Computed values

Ti$_{4}$P$_{3}$ (I-43d), neutral N interstitial (N$_{i}$), 28-atom supercell / r2SCAN / DOS within ~0.4 eV of E$_{F}$: 0.611 states/eV per atom
ordered Mg$_{4.5}$Cd$_{0.5}$Au$_{3}$ (P-31m), far configuration / r2SCAN / DOS within ~0.4 eV of E$_{F}$: 0.309 states/eV per atom / defect pairing energy (negative when pairing is favourable): -0.025 eV
LaYAuZn (P4mm) / HSE06 / DOS within ~0.4 eV of E$_{F}$: 0.652 states/eV per atom
Ag2Cu5Al5 (P3m1), neutral Ag vacancy (next to 9 Ag and 3 Al), 48-atom cell / HSE06 / DOS within ~0.4 eV of E$_{F}$: 0.256 states/eV per atom
Sc$_{3}$CuO (Cmcm), neutral O-site vacancy (VO), 30-atom supercell / HSE12 / DOS within ~0.4 eV of E$_{F}$: 0.560 states/eV per atom
YbPd (Pm-3m), neutral Pd-on-Yb antisite defect (PdYb), 32-atom supercell / PBEsol (remark: doubtful: the average over energy may be far from the value at the Fermi level itself, and can even change the other way) / DOS within ~0.4 eV of E$_{F}$: 7.868 states/eV per atom
HfNi$_{4}$Al$_{3}$ (R-3m), Cd-for-Al substitution (CdAl) (8-fold site), substituted fraction x = 1/12 / r2SCAN / DOS within ~0.4 eV of E$_{F}$: 0.491 states/eV per atom
SrCrNiP$_{2}$ (I-4m2), neutral Cr-site vacancy (VCr), 25-atom supercell / r2SCAN / DOS within ~0.4 eV of E$_{F}$: 0.347 states/eV per atom / electron spin polarization in an energy window around E$_{F}$: 31.30 % / net magnetic moment of the simulation cell (spin only): 4.019 Bohr magnetons / highest spin moment of any atom: 1.739 Bohr magnetons
Mg$_{5}$Zn (R32) / SCAN+rVV10 (remark: doubtful) / DOS within ~0.4 eV of E$_{F}$: 0.311 states/eV per atom
Hf$_{3}$Ta$_{2}$NbC$_{6}$ (P3m1), Zr-for-Hf substitution (ZrHf) (site 2 of 3), substituted fraction x = 1/9 / r2SCAN / DOS within ~0.4 eV of E$_{F}$: 0.239 states/eV per atom
Co$_{2}$Pt (I4/mmm), neutral Co-site vacancy (VCo), 27-atom supercell / PBEsol / DOS within ~0.4 eV of E$_{F}$: 1.068 states/eV per atom / electron spin polarization in an energy window around E$_{F}$: -53.62 % / net magnetic moment of the simulation cell (spin only): 32.86 Bohr magnetons / highest spin moment of any atom: 1.905 Bohr magnetons
BaMgCu (P-62m) / r2SCAN / DOS within ~0.4 eV of E$_{F}$: 0.674 states/eV per atom
Zr$_{8}$CN$_{7}$ (P4/mmm), neutral Zr-site vacancy (VZr) (site 2 of 4), 32-atom supercell / PBEsol / DOS within ~0.4 eV of E$_{F}$: 0.264 states/eV per atom
L12 CrCo3 (Pm-3m) / HISS (remark: doubtful: the cell isn't fully relaxed) / DOS within ~0.4 eV of E$_{F}$: 0.352 states/eV per atom / electron spin polarization in an energy window around E$_{F}$: -46.05 % / highest spin moment of any atom: 3.118 Bohr magnetons
Zr2IrP (P-1), Nb substituting for Zr (next to 3 Ir and 4 P), 1 in 16 / HSE06 / DOS within ~0.4 eV of E$_{F}$: 0.474 states/eV per atom
Cu$_{2}$C$_{3}$S$_{3}$ (P-1), Si-for-C substitution (SiC) (site 3 of 3), dopant: Si, 16.7% / vdW-DF3-opt2 / DOS within ~0.4 eV of E$_{F}$: 0.254 states/eV per atom
Y2Pt4Ge3Si (P-4m2), neutral Ar interstitial, 30-atom cell / HSE06 / DOS within ~0.4 eV of E$_{F}$: 0.270 states/eV per atom
Zr4InSiC2 (P-6m2), neutral Zr-on-In antisite, 32-atom cell / SG4 / DOS within ~0.4 eV of E$_{F}$: 0.445 states/eV per atom
Pt3In2 (P63/mmc), Ta substituting for In (site 2 of 3), 1 in 16 / PBEsol / DOS within ~0.4 eV of E$_{F}$: 0.280 states/eV per atom
Hf2ZrInC (P4/mmm) / HSEsol / DOS within ~0.4 eV of E$_{F}$: 0.414 states/eV per atom
ScPtGe (Pnma), neutral interstitial Sc (Sc$_{i}$), 24-atom supercell / SOGGA (remark: doubtful: the cell, or its vacuum, may be too small for this result) / DOS within ~0.4 eV of E$_{F}$: 0.407 states/eV per atom
HfZrGe2 (Pmc21), As substituting for Ge (next to 2 Ge, 4 Hf and 3 Zr), 1 in 16 / PBEsol / DOS within ~0.4 eV of E$_{F}$: 0.324 states/eV per atom
TiAl3 (R-3m), neutral Al-on-Ti antisite, 36-atom cell / HSE06 / DOS within ~0.4 eV of E$_{F}$: 0.335 states/eV per atom
TiMo$_{3}$S$_{7}$Se (Pm), neutral S-site vacancy (VS) (site 3 of 7), 24-atom supercell / r2SCAN / DOS within ~0.4 eV of E$_{F}$: 0.209 states/eV per atom
Au$_{3}$Ag$_{12}$Cu (P4/mmm), Hg-for-Au substitution (HgAu) (site 1 of 2), substituted fraction x = 1/6 / HSE06 / DOS within ~0.4 eV of E$_{F}$: 0.245 states/eV per atom
Cu3Au-type Ni$_{3}$In, Ru-for-In substitution (RuIn), dopant: Ru, 12.5% / PBEsol / DOS within ~0.4 eV of E$_{F}$: 1.185 states/eV per atom / electron spin polarization in an energy window around E$_{F}$: -2.11 % / highest spin moment of any atom: 0.029 Bohr magnetons
CuIn2S2Se2 (C2), neutral Se vacancy, 35-atom cell / r2SCAN / DOS within ~0.4 eV of E$_{F}$: 0.563 states/eV per atom
α-yttrium dicarbide / HSE06 / DOS within ~0.4 eV of E$_{F}$: 0.222 states/eV per atom
Y$_{3}$Pd$_{2}$In$_{3}$ (P31m), neutral Y-site vacancy (VY), 24-atom supercell / r2SCAN / DOS within ~0.4 eV of E$_{F}$: 0.572 states/eV per atom
Pt$_{8}$Al$_{21}$ (I4$_{1}$/a), Ni-for-Pt substitution (NiPt) (10-fold site), substituted fraction x = 1/16 / HSE06 / DOS within ~0.4 eV of E$_{F}$: 0.171 states/eV per atom
ScTiNi$_{4}$Al$_{2}$ (P4/mmm), W-for-Ti substitution (WTi), substituted fraction x = 1/4 / PBEsol / DOS within ~0.4 eV of E$_{F}$: 0.672 states/eV per atom
ordered BaSn$_{0.5}$Ge$_{0.5}$ (P2$_{1}$/m), neutral Ge-site vacancy (VGe), 32-atom supercell / HSE06 / DOS within ~0.4 eV of E$_{F}$: 0.378 states/eV per atom